r²SCAN predicts that In$_3$Lu$_5$O (space group I4/mcm) has a superconducting T$_c$ for a Coulomb pseudopotential of 0.10 of 0.00 K and a superconducting T$_c$ for a Coulomb pseudopotential of 0.16 of 0.00 K.

r²SCAN gives InB4O7 (space group Pmn21) (at 300 K) a phonon thermal conductivity in the a direction inside one 100 nm grain of 3.2 W/m·K, a lattice thermal conductivity κ$_L$ of an individual 100 nm crystallite along the b axis of 6.4 W/m·K and a phonon thermal conductivity in the c direction inside one 100 nm grain of 6.1 W/m·K.